Computed values

formula	space group	functional	remark	energy of formation [eV/atom]
B4 Ca2 N1 Ni4 O1	Cmmm, orthorhombic	LDA	doubtful: it includes the strain energy of another functional's geometry	-0.95
Ir1 O3	R-3c, rhombohedral	HSE06	doubtful: it includes the strain energy of another functional's geometry	-0.24
B1 Cl2 K1 Mg1 O3 Zn1	R3, rhombohedral	PBEsol	-	-2.14
Ga1 In1 S1 Se1	R3m, rhombohedral	r2SCAN	doubtful: the cell's symmetry or starting geometry may have kept it from a lower structure	-0.47
As1 Ga4 P2 Sb1	P3m1, trigonal	mBEEF	-	-0.32
ScCl2Br	C2/m	PET-OMAD-S+D3(BJ) (machine-learned potential)	-	-2.17
Hg4 Se2 Sn1 Te3	R3m, rhombohedral	LDA	doubtful: it includes the strain energy of another functional's geometry	-0.19
LaIrGe	P4/nmm	PET-OMat-S (machine-learned potential)	-	-0.80
Ge1 O4 Si1	I-4m2, tetragonal	PBEsol	-	-2.17
Co1 Ge1 Sn1	F-43m, cubic	RPA@r²SCAN	-	0.01
Cs1 F3 Li2	I4/mmm, tetragonal	PBEsol	-	-2.83
Cd1 I1 Sb1	P21/m, monoclinic	PET-OMAD-S+D3(BJ) (machine-learned potential)	doubtful	-0.35
Ag1 F4 Mg1	I4/mcm, tetragonal	r²SCAN+SOC	-	-2.43
N4 Nb2 Ti1 W1	P3m1, trigonal	r2SCAN	-	-1.19
Al4 Au1 In1 Y1	P4/mmm, tetragonal	MS-B86bl	-	-0.36
F6 Rb1 Ta1	Fm-3m, cubic	PET-MAD-S 1.6 (machine-learned potential)	-	-3.51
Ge2 V1	I4/mmm, tetragonal	SevenNet-0 (machine-learned potential)	-	-0.13
TiFeNiAl	F-43m	RPA@PBEsol	doubtful: it includes the strain energy of another functional's geometry	-0.48
In3AlAs2Bi2	P3m1	r²SCAN+D4	doubtful: it includes the strain energy of another functional's geometry	-0.16
Hg2 Se1 Te1	P3m1, trigonal	r2SCAN	-	-0.21
Nb1 O6 Pb1 Ta1	Cm, monoclinic	SevenNet-l3i5 (machine-learned potential)	-	-2.40
In1 S3 Sc1	Cmc21, orthorhombic	SCAN+rVV10	-	-1.48
As1 Ba1 O6 Sb1	P312, trigonal	SevenNet-l3i5+D3(BJ) (machine-learned potential)	-	-1.89
Ca1 Cd1 Se1 Te2 Zn1	C2, monoclinic	PBEsol+D3(BJ)	doubtful: it includes the strain energy of another functional's geometry	-0.64
Co2 Fe1 Ge4 Mn1 Sc2	C222, orthorhombic	MS2	not the ground state; doubtful: it includes the strain energy of another functional's geometry	-0.47
Mo1 Ru2 Ta4 W1	Amm2, orthorhombic	PET-OMAD-S (machine-learned potential)	-	-0.30
Ba6 Mg1 O8 Zn1	R32, rhombohedral	r2SCAN	-	-2.59
Pb3 Se4 Sn2 Te1	R3m, rhombohedral	PBEsol	-	-0.46
InGaAl2P2Sb2	Pm	PBEsol	-	-0.22
Pt2 Se6 Zr1	P-3m1, trigonal	HSE06+D3(BJ)	-	-0.82
Sr2GeO4	P21/m	MS-B86bl	-	-2.40
Ge1 S3 Se3 Sn2	P3m1, trigonal	rVV10	-	-0.29